Simulation summary

Calculations on Ru substituting for Fe (site 1 of 4) in Fe7Co (P4/mmm) (1 in 28) with r2SCAN yield a density of states within about 0.4 eV of the Fermi level of 0.622 states/eV per atom, a spin polarisation near the Fermi level of -27.36 %, a net spin moment of the cell of 77.29 μB and a largest spin moment on one atom of 2.679 μB.

Calculations on BiAlB2O6 (C2) with SevenNet-0 (machine-learned potential) yield an energy of formation of -2.35 eV/atom.

Calculations on a CdTe3Zn2(100) slab (Cmc21) (19.7 Å thick film) with HSE06 yield a calculated smallest direct gap of 2.286 eV.

Calculations on an orthorhombic perovskite CrO3Sc(001) slab (7.5 Å thick film) with PBEsol+DMFT (remark: not the ground state) yield a largest lasting moment of a d shell in the paramagnet of 2.878 μB and a largest instantaneous moment of a d shell of 3.027 μB.

With r2SCAN, we obtain for the (110) surface of Sr2InSn (Fm-3m) (5.6 Å film) a calculated band gap of 0.00 eV.

Calculations on HfTi4Te10 (P-3m1) with r2SCAN+D3(BJ) yield a lattice constant a of 3.825 Å and a lattice constant c of 32.81 Å.

Calculations on In4ScY3 (P4/mmm) with HSE06 yield a calculated band gap of 0.00 eV.

Calculations on the V_Yb^× defect in Ir2Yb (Fd-3m) (24-atom host supercell) with rSCAN (remark: doubtful: the average over energy may be far from the value at the Fermi level itself, and can even change the other way) yield a density of states within about 0.4 eV of the Fermi level of 0.979 states/eV per atom.

Calculations on the Ge_Ga defect in Ba2GaPt3 (Pmm2) (1 of 4 replaced) with HSE06 yield a density of states within about 0.4 eV of the Fermi level of 0.359 states/eV per atom.

With r2SCAN+rVV10, we obtain for the Fe_Li defect (site 1 of 2) in hexagonal LiO (P63/mmc) (1 of 36 replaced) a net spin moment of the cell of 3 μB and a largest spin moment on one atom of 3.378 μB.

With MS-PBEl, we obtain for an AlGeO3(10-10) slab (P-31m) (12.6 Å thick film) an ionization energy of 6.58 eV.

Calculations on a sheet of ScI3 with HSE06 yield an electron affinity of 3.61 eV.

Calculations on vanadium on the Cd site in Cd2HgTe3 (C2) (with 25% vanadium) with HSE06 (remark: doubtful: the moment doesn't fit the electron count, so bands are partly filled on this k-mesh) yield a calculated gap between filled and empty levels of 0.000 eV, a net spin moment of the cell of 2.625 μB and a largest spin moment on one atom of 2.527 μB.

Calculations on an Al3Cu7(100) slab (C2/m) (19.2 Å thick film) with r2SCAN yield a mean distance to the nearest neighbour of 2.511 Å, a distance between the film's outermost nuclei of 17.70 Å and a shortest distance between two atoms of 2.439 Å.

Calculations on the Al_Ge defect (site 1 of 11) in Ge11Sn (Pm) (1 of 44 replaced) with WC (remark: doubtful: it includes the strain energy of another functional's geometry) yield a substitution energy of 0.15 eV.

With PBEsol+DMFT, we obtain for fcc Co a largest lasting moment of a d shell in the paramagnet of 0.610 μB, a largest instantaneous moment of a d shell of 1.575 μB and a mass enhancement of the quasiparticles of 1.972.